| formula | space group | system | method | remark | result |
|---|---|---|---|---|---|
| protonolysis reaction TaF₅ + (CH₃)₃CNH₂ → Ta((CH₃)₃CNH)F₄ + HF in the gas phase | - | - | PW6B95-D3(BJ)//ωB97X-D3(BJ) | the same calculation in ωB97M-V missed its lab check on transition metals' reaction enthalpies | H(products) − H(reactants) at 298 K 47.3 kJ/mol |
| amorphous Ga-Zn-O with Ga:Zn = 1:1 | - | Zn atom (neighbours O at 1.93, 1.97, 1.97 and 2.18 Å; nearest metal Ga at 2.92 Å; 3.25 Å from the defect) at an O vacancy (charge +1; the missing O was bonded to 2 Ga and 1 Zn; nearest metals Zn at 1.9 Å, Ga at 2.1 Å, Ga at 2.3 Å, Ga at 3.2 Å and Zn at 3.2 Å) | r2SCAN | a learned potential made the glass; it may ionize in a larger cell; this form is never the stable one in HSE06 | site-projected s spin magnetisation (PAW sphere) 0.007 electrons; atomic p spin population (PAW sphere) 0.004 electrons; net spin of d character in the atom's projector augmented-wave sphere 0.003 electrons |
| Ru(0001), with a quarter layer of O in hcp hollows (2×2) | - | Si atom (in SiH; bonded to H, and to 3 Ru of the surface) of reacted SiH4 (split into SiH2 (on Ru) and 2 × H (on Ru)), coverage 0.99 per nm² | r²SCAN+rVV10 | other products may be lower | bonded Si–H distance 1.48 Å; shortest Si–Ru bond length to the surface 2.33 Å; longest adsorbate–surface Si–Ru bond 2.35 Å; height relative to the topmost heavy atom of the surface before adsorption 0.6 Å |
| zinc blende GeSi | F4̄3m | O_Ge center, ordered approximant, uncharged defects at 1 x 10^20/cm3, oxygen relaxed out of the substitutional site, much like a close vacancy–interstitial pair | PBEsol (partly with r²SCAN force constants) + T-matrix and Boltzmann transport | the same calculation in r2SCAN missed its lab check; from a small supercell, whose images affect the defect strongly; the real, disordered material conducts heat much less well; sensitive to a small gap between the defect's levels | relative lowering of the 300 K lattice thermal conductivity 71 %; increase in thermal resistivity at 300 K 23 m K/kW |
| cubic zinc telluride | - | Alᵢ center | DD-RSH-CAM | this charge state isn't settled | nearest-neighbour Al–Te distance, charge state +3 2.61 Å; nearest-neighbour Al–Zn distance, charge state -1 2.52 Å |
| reaction Ti(Cp)* → Ti* + (Cp)* on Si-terminated TiSi(210) (axes b < c < a) | - | - | rev-vdW-DF2 | this method missed its lab check; DFT didn't follow the whole path | energy barrier for the surface reaction from the adsorbed initial state 1.90 eV |
| F on O's site in amorphous In-Zn oxide (In:Zn = 1:2) | - | at an O site originally bonded to Zn at 2.02 Å, In at 2.09 Å, In at 2.13 Å, Zn at 2.22 Å | HISS | a learned potential made the glass; not checked against measurements; one site in one model; may include the glass's own relaxation; the ion has left its site, so it's more like an interstitial near a neutral vacancy | (1+/1−) thermodynamic transition level below the conduction band edge 0.10 eV |
| bcc-Mo(110)/O/bcc-Mo(110) with an interfacial O areal density of 28.5 nm⁻² | - | stack order bottom → top, close-packed rows ∥ | PBEsol + Landauer transport | the same calculation in r2SCAN missed its lab check on sharp joins of pure metals; an idealized interface; its magnetic state is unsure; a lower structure may exist | RA product 5.77 fΩ m²; average reflection probability R 87.3 %; area-normalised Landauer conductance, G/A 0.1514 ×10¹⁵ S/m² |
| initially clean AlN(101̄0) with 4.3 adsorbed HBr molecules per nm² | - | in-plane supercell area: 0.93 nm2 | r²SCAN+rVV10 | - | average Bader charge, before surface modification, on surface Al atoms that receive 1 added Br 2.43 e; mean atoms-in-molecules (AIM) Bader charge after the modification for surface Al having 1 added Br in its coordination shell 2.48 e; mean Al–N back-bond length before modification, for back bonds that stay intact, surface Al bonded to 1 of the added Br 1.810 Å; ⟨d(Al–N)⟩ of the intact back bonds after modification for surface Al bonded to 1 of the added Br atoms 1.883 Å |
| cyclo[CHCHCHCHCHCHCHCH] adsorbed on Cu(111) | - | - | r²SCAN+rVV10//rev-vdW-DF2 | the same calculation in rev-vdW-DF2 missed its lab check on binding energies | harmonic Gibbs free energy of adsorption at 10 Pa and 200 °C -1.20 eV; harmonic Gibbs free energy of adsorption at 10 Pa and 300 °C -0.93 eV; harmonic Gibbs free energy of adsorption at 10 Pa and 400 °C -0.66 eV |
| SiH₃ on CoSi₂(110) with mixed Co/Si termination | - | periodic surface cell of 1.21 square nanometres | RPBE//rev-vdW-DF2 | not checked against measurements | ΔE_f per adsorbate at 0.8 nm^-2 vs. SiH₄(g) and H₂(g), mean -0.58 eV; ΔE_f per adsorbate at 2.5 nm^-2 vs. SiH₄(g) and H₂(g), mean -0.59 eV; ΔE_f per adsorbate at 3.3 nm^-2 vs. SiH₄(g) and H₂(g), mean -0.57 eV; ΔE_f per adsorbate at 4.1 nm^-2 vs. SiH₄(g) and H₂(g), mean -0.54 eV; ΔE_f per adsorbate at 4.9 nm^-2 vs. SiH₄(g) and H₂(g), mean -0.52 eV; ΔE_f per adsorbate at 5.8 nm^-2 vs. SiH₄(g) and H₂(g), mean -0.33 eV |
| GeSi3 | P-4m2 | interstitial C, an ordered alloy, in the growth that favours it most, with chemical potentials relative to the elements of -0.59 eV for C | r²SCAN with HSE06 band edges | a lower state may be missing; not checked against measurements | formation energy E_f of the defect with charge +1 for a Fermi level at the top of the valence band 3.73 eV; formation energy E_f of the defect with charge 0 for a Fermi level at the top of the valence band 3.98 eV; formation energy E_f of the defect with charge -1 for a Fermi level at the top of the valence band 4.86 eV; formation energy E_f of the defect with charge -2 for a Fermi level at the top of the valence band 6.44 eV; E_form (E_F at midgap) 3.98 eV |
| gas-phase dissociation HfCl4(NCMe)⁺ → HfCl3(NCMe) + Cl⁺ | - | NCMe: acetonitrile | ωB97M-V//ωB97X-D3(BJ) | not checked against measurements | 0 K dissociation energy 8.10 eV |
| hydroxylated wurtzite ZnO(0001), with 5.6 bridging OH per nm², after replacing 5.5 OH per nm² by Br | - | removal of one surface atom as ZnBr2(g), 1.08 nm² cell | rev-vdW-DF2//r²SCAN+rVV10 | not checked against measurements; an upper bound; the polar slab has an unscreened field | energy required for removal at the least strongly held site found, any ligands being taken from the surface 3.34 eV |
| Ni-site vacancy at the Al-terminated surface of the CsCl-type NiAl(111) slab | - | most stable bulk-truncated termination | r2SCAN | not checked against measurements; this ideal face wouldn't be stable in equilibrium | effective formation energy E_f,eff at T = 300 °C, referenced to the stoichiometric bulk 1.08 eV |
| substitutional In at a top-layer Si site of the Si-terminated Mo₃Si(110) surface | - | - | rev-vdW-DF2 | - | In z-coordinate relative to the top atoms of the clean slab (positive towards vacuum) 0.47 Å; In off-centering distance 0.48 Å; nearest-neighbor In–Mo distance 2.85 Å; Bader charge of the indium atom -0.03 e; largest shift in a host atom's position 0.08 Å |
| amorphous In-Ga-Zn oxide (In:Ga:Zn = 2:3:1) | - | Zn atom (neighbours O at 1.93, 2.12 and 2.18 Å; H at 1.56 Å; nearest metal Ga at 3.01 Å; 1.56 Å from the defect) at interstitial H (charge -1; as H on metal; nearest metals Zn at 1.6 Å, Ga at 2.6 Å, Ga at 2.7 Å, Ga at 3.1 Å and Ga at 3.1 Å) | LAK ΔSCF on r²SCAN geometries | not checked against measurements; a learned potential made the glass; usually not the lowest form at this charge; without the cell's charged background, about 0.2 eV higher per unit of positive charge | Zn 2p core-level shift (CLS) from the mean Zn binding energy in the pristine film 0.20 eV |
| Ir(111) with a quarter monolayer of O adsorbed at fcc hollows in a (2×2) pattern | - | Ti atom (bonded to 4 N, and to O of the surface) of intact adsorbed Ti(NMe2)4, θ = 0.98 nm⁻² | PBEsol ΔSCF on r²SCAN+rVV10 geometries | not checked against measurements; partly dissociated, with a bond stretched by over 18%; less sure for a transition metal in a compound | core-level Ti 2p3/2 binding-energy shift (relative to Ti bonded to 4 N in gaseous Ti(NMe2)4, after adding the adsorbate-free surface's work function) 0.52 eV |
| gas-phase WSCl₃ fragmenting into WCl₃ and atomic sulfur | - | - | ωB97M-V//ωB97X-D3(BJ) | not checked against measurements | bond dissociation energy D_0 4.76 eV |
| NMe3 adsorbed on bare W(110) | - | adsorbed without dissociation, 0.88/nm² | r²SCAN+rVV10 | - | shortest adsorbate–surface N–W distance 2.40 Å; largest C-N bond length change upon adsorption 0.033 Å |
| niobium trialuminide | I4/mmm | anti-site disordering, D0₂₂ structure, long-range order parameter S = 0.75, with 1 for perfect order and 0 for a random alloy | PBEsol | - | typical nearest-neighbour Nb–Nb separation 2.91 Å; typical separation of Nb from its nearest Al neighbour 2.72 Å; typical nearest-neighbour Al–Al separation 2.73 Å |
| 3C-SiC (F-43m) with B on 3.7% of the C sites (1.8×10²¹ cm⁻³) | - | periodic array of neutral dopants, at the undoped r2SCAN lattice, no spin-orbit coupling | HSE06 on r²SCAN geometries | not checked against measurements | theoretical energy gap of the pure host crystal 2.224 eV |
| HfCl₄ over fluorinated rutile GeO₂(110) bearing F at 5.6 nm⁻² in terminal and 5.6 nm⁻² in bridging sites | - | adsorbed without dissociation, 0.93/nm² | r²SCAN+rVV10 | - | shortest adsorbate–surface Hf–F distance 2.48 Å; largest Hf-Cl bond length change upon adsorption 0.043 Å |
| amorphous In-Ga-Zn oxide (In:Ga:Zn = 1:4:1) | - | Ga atom (neighbours O at 1.78, 1.81 and 1.87 Å; nearest metal Ga at 2.90 Å; 1.55 Å from the defect) at an O vacancy (charge +1; the missing O was bonded to 1 In and 2 Ga; nearest metals Ga at 1.5 Å, Ga at 1.8 Å, In at 2.2 Å, Ga at 3.4 Å and In at 3.4 Å) | LAK on r²SCAN geometries | a learned potential made the glass; this form is never the stable one in HSE06 | site-projected s spin magnetisation (PAW sphere) 0.041 electrons; atomic p spin population (PAW sphere) 0.070 electrons; net spin of d character in the atom's projector augmented-wave sphere 0.018 electrons |